Simulation summary

* cubic Cs2KGaCl6 (F-43m, #216): WC heat of formation -1.88 eV/atom